{"formula": "orthorhombic tantalum(V) nitride (010) surface", "case": "10.2 Å thin film", "xc": "RPBE", "remark": "doubtful: it includes the strain energy of another functional's geometry", "specific surface energy [J/m2]": 1.3}
{"formula": "Ga5PAs4", "sg": "R3m", "case": "(11-20) surface, 6.0 Å film", "xc": "LDA", "remark": "doubtful: it includes the strain energy of another functional's geometry", "specific surface energy [J/m2]": 0.9}
{"formula": "AlB3N4", "sg": "#156", "xc": "PET-OMAD-S (machine-learned potential)", "cell volume per atom [Å³/atom]": 7}
{"formula": "Co3NiSi4", "sg": "R3", "case": "neutral Ni vacancy, 32-atom cell, from the pure elements", "xc": "PBEsol", "formation energy [eV]": 1.3}
{"formula": "Mo3B", "sg": "#63", "case": "O on the B site (O(B)), sublattice concentration 1/6", "xc": "PBE", "substitutional energy [eV]": -0.2}
{"formula": "rutile hafnium oxide (110) surface", "case": "6.9 Å thin film", "xc": "PBE", "ionization potential [eV]": 7.4}
{"formula": "Bi2Te2Se", "sg": "#166", "case": "two-dimensional (2D) nanosheet, 2 monolayers", "xc": "PBE+D3", "ionization potential [eV]": 5.1}
{"formula": "IrPd2NiSi2", "sg": "#156", "xc": "PBE", "remark": "doubtful: it includes the strain energy of another functional's geometry", "ΔH_f [eV atom⁻¹]": -0.5}
{"formula": "Hf3ZrSe6S2", "case": "two-dimensional (2D) nanosheet", "xc": "rev-vdW-DF2", "harmonic average of the effective mass of holes over crystal directions [m0]": 0.188, "mixing energy relative to isostructural Hf3ZrS8 and Hf3ZrSe8 sheets [meV/atom]": -2.815}
{"formula": "Hf3CN2", "sg": "#139", "xc": "PBE", "lowest zone-centre optic mode frequency (negative when imaginary) [cm^-1]": 125.2}
{"formula": "NbSnS2Se2", "sg": "#8", "case": "two-dimensional (2D) nanosheet, 2 monolayers", "xc": "LDA", "vacuum work function [eV]": 5.8}
{"formula": "B1 zirconium nitride (001) surface", "case": "20.5 Å thin film", "xc": "PW91", "electronic density of states near the Fermi level (within about 0.2 eV) [states/eV per atom]": 0.348}
{"formula": "CoPdNi (11-20) surface", "sg": "#156", "case": "3.9 Å thin film", "xc": "r2SCAN", "vacuum work function [eV]": 4.5}
{"formula": "Cu6GaSn", "sg": "#187", "xc": "r2SCAN", "a-axis lattice constant [Å]": 5.352, "c-axis lattice parameter [Å]": 4.232}
{"formula": "PtCuAl4", "sg": "#97", "case": "neutral Al-on-Cu antisite (Al(Cu)), 24-site supercell", "xc": "PBE", "electronic density of states near the Fermi level (within about 0.4 eV) [states/eV per atom]": 0.369}
{"formula": "In4Te2SeS", "sg": "#6", "case": "two-dimensional (2D) nanosheet, 2 monolayers", "xc": "r2SCAN+SOC", "electron affinity χ [eV]": 4.3}
{"formula": "SnPtS4", "sg": "#10", "xc": "GLLB-SC", "calculated direct band gap [eV]": 1.546}
{"formula": "InGaSb2", "sg": "Cm", "case": "(010) surface, 14.1 Å film", "xc": "PBEsol", "vacuum work function [eV]": 4.3}
{"formula": "B1 magnesium oxide (110) surface", "case": "8.9 Å thin film", "xc": "PBE", "remark": "doubtful: it includes the strain energy of another functional's geometry", "specific surface energy [J/m2]": 2.3, "experiment": "MgO (Fm-3m): mean surface energy 1 J/m² (298 K, in vacuum)"}
{"formula": "NbWS3Te", "sg": "P3m1", "case": "As substituting for S (site 1 of 3), 1 in 12", "xc": "PBE+D3(BJ)", "a-axis lattice constant [Å]": 3.231, "c-axis lattice parameter [Å]": 12.78, "mean distance between the dopant and its 3 nearest neighbours [Å]": 2.566, "ΔV_atom/V_atom [%]": 0.615}
{"formula": "In2AlGaS6", "sg": "#1", "xc": "PBEsol", "electron effective mass m* [m0]": 0.24}
{"formula": "Cs3HF2", "sg": "#71", "case": "neutral O at an interstitial site (O(i)), 30-site supercell", "xc": "MS2", "calculated largest spacing between adjacent energy levels near the Fermi level [eV]": 3.706, "calculated HOMO-LUMO gap [eV]": 3.706}
{"formula": "WMo2Si6", "sg": "C222", "case": "(001) surface, 19.7 Å film", "xc": "PBE", "vacuum work function [eV]": 4.1}
{"formula": "WMoSi4", "sg": "C2/m", "case": "(100) surface, 15.6 Å film", "xc": "PBEsol", "specific surface energy [J/m2]": 2.7}
{"formula": "1T-CrTe2", "sg": "P-3m1", "case": "sheet, 1 layer", "xc": "rev-vdW-DF2", "mean NN distance [Å]": 2.687, "z_max − z_min of the atomic positions [Å]": 3.310, "a-axis lattice constant [Å]": 3.667}
{"formula": "HfZrTiN3", "sg": "Imm2", "case": "(010) surface, 6.7 Å film", "xc": "PBE", "specific surface energy [J/m2]": 1.3}
{"formula": "Mo2S2SeTe", "sg": "Pm", "case": "sheet, 2 layers", "xc": "r2SCAN+rVV10", "remark": "doubtful", "electron effective mass m* [m0]": 0.64}
{"formula": "Co2Ni3 (001) surface", "sg": "#71", "case": "6.1 Å thin film", "xc": "PBEsol", "specific surface energy [J/m2]": 2.9}
{"formula": "face-centered cubic copper (001) surface", "case": "7.2 Å thin film", "xc": "PBE", "specific surface energy [J/m2]": 1.4, "experiment": "Cu (fcc, Fm-3m): mean surface energy 1.7 J/m²"}
{"formula": "Mg2ZnO3", "sg": "C2/m", "case": "neutral O vacancy (next to 3 Mg and 3 Zn), under -1% of biaxial strain in the (11-20) plane ({110} on the underlying cubic axes), 24-atom cell, from the pure elements", "xc": "PBEsol", "formation energy [eV]": 5.3}
{"formula": "W2ReS6", "sg": "#8", "case": "two-dimensional (2D) nanosheet, 1 ML", "xc": "optB88-vdW", "calculated band gap [eV]": 0.0}
{"formula": "GaAl5P5As", "sg": "#8", "case": "S on the P site (S(P)) (site 1 of 5), dopant: S, 20%", "xc": "PBE", "a-axis lattice constant [Å]": 16.86, "b [Å]": 3.946, "c-axis lattice parameter [Å]": 7.841, "mean distance between the dopant and its 4 nearest neighbours [Å]": 2.422, "ΔV_atom/V_atom [%]": -0.811}